Calculated properties

Formula & Symmetry & System & Functional & Result & lab value \\
\hline
cubic Mn4 Mo1 Ti1 & F-43m, no. 216 & Ag incorporated on the Ti sublattice (Ag$_{Ti}$), on 1 of 4 sublattice sites & r2SCAN & lattice constant a 6.646 Å; mean distance from the doped site to its 16 nearest neighbours 2.771 Å; change in volume per atom -0.035 % & - \\
hexagonal N2 Sc3 Sn1 & P6$_{3}$/mmc, no. 194 & C incorporated on the N sublattice (C$_{N}$), on 1 of 12 sublattice sites & r2SCAN & lattice constant a 3.267 Å; lattice constant c 19.62 Å; mean distance from the doped site to its 6 nearest neighbours 2.265 Å; change in volume per atom 0.815 % & - \\
hexagonal Au1 Co1 O2 & P6$_{3}$/mmc, no. 194 & Pb incorporated on the Co sublattice (Pb$_{Co}$), dopant: Pb, 25% & r2SCAN & lattice constant a 2.986 Å; lattice constant c 12.51 Å; mean distance from the doped site to its 6 nearest neighbours 2.316 Å; change in volume per atom 10.24 % & - \\
tetragonal Al3 Cu3 Nb1 Ta1 & P4mm, no. 99 & Li incorporated on the Cu sublattice (Li$_{Cu}$) (next to 2 Al, 6 Cu, 2 Nb and 2 Ta), on 1 of 12 sublattice sites & r2SCAN & lattice constant a 3.843 Å; lattice constant c 7.946 Å; mean distance from the doped site to its 12 nearest neighbours 2.679 Å; change in volume per atom 0.183 % & - \\
tetragonal Fe1 Ga1 Hf4 & P4/mcc, no. 124 & Sn incorporated on the Ga sublattice (Sn$_{Ga}$), on 1 of 4 sublattice sites & r2SCAN & lattice constant a 6.470 Å; lattice constant c 5.585 Å; mean distance from the doped site to its 10 nearest neighbours 2.937 Å; change in volume per atom 1.948 % & - \\
tetragonal Ga2 Ir2 La1 & P4/nmm, no. 129 & - & r2SCAN & lattice constant a 4.310 Å; lattice constant c 10.19 Å & - \\
trigonal silver aluminum sulfide & P3m1, no. 156 & Te incorporated on the S sublattice (Te$_{S}$) (4-fold site), dopant: Te, 12.5% & HSE06 & lattice constant a 3.597 Å; lattice constant c 6.955 Å; mean distance from the doped site to its 4 nearest neighbours 2.633 Å; change in volume per atom 5.969 % & - \\
Sr2Zr2Sb2OF2 & I4/mmm & - & r2SCAN & lattice constant a 4.350 Å; lattice constant c 20.49 Å & - \\
rhombohedral Ga4 Pd3 Pt1 & R3, no. 146 & - & r2SCAN & lattice constant a 6.956 Å; lattice constant c 8.462 Å & - \\
Si & Ia-3 & Na substituting for Si, 1 in 64 & r2SCAN & lattice constant a 6.659 Å; mean distance from the doped site to its 4 nearest neighbours 2.762 Å; change in volume per atom 0.527 % & - \\
PdGeS2Se & C2/m & - & r2SCAN+rVV10 & lattice constant a 14.32 Å; lattice constant b 3.502 Å; lattice constant c 9.364 Å & - \\
cubic Ag1 Co4 Ta1 & F-43m, no. 216 & - & PBEsol & lattice constant a 6.628 Å & - \\
trigonal ordered W$_{0.5}$Mo$_{0.5}$S$_{0.75}$Te$_{1.25}$ & P3m1, no. 156 & Sb incorporated on the S sublattice (Sb$_{S}$) (site 3 of 3), on 1 of 12 sublattice sites & r2SCAN+rVV10 & lattice constant a 3.412 Å; lattice constant c 27.09 Å; mean distance from the doped site to its 3 nearest neighbours 2.723 Å; change in volume per atom 0.862 % & - \\
cubic Mo13 Nb3 & Pm-3m, no. 221 & Re incorporated on the Mo sublattice (Re$_{Mo}$) (site 3 of 4), on 1 of 26 sublattice sites & r2SCAN & lattice constant a 6.345 Å; mean distance from the doped site to its 8 nearest neighbours 2.734 Å; change in volume per atom -0.200 % & - \\
Mo1 Pd1 Pt1 & - & film, in (110) orientation,, thickness ≈ 11 Å, indices referred to the ordered cell & PBEsol & lattice constant a 4.782 Å; lattice constant b 8.206 Å; mean distance to the nearest neighbour 2.652 Å; height between the outermost atoms 9.089 Å & - \\
UAl3 & Pm-3m & - & PBEsol & lattice constant a 4.225 Å & a = 4.287 Å (cubic) \\